r2SCAN+rVV10 run on CaAl2Te4 (#125) finished: E_form = -0.92 eV/atom
r²SCAN run on MoPt (#51) finished: flat-surface solar absorptance = 38 %, −Re(ε)/Im(ε) at a wavelength of 633 nm = 0.00, reflectance (633 nm) = 57 %, light transmittance τv of a layer of thickness 10 nm under daylight illumination = 13 %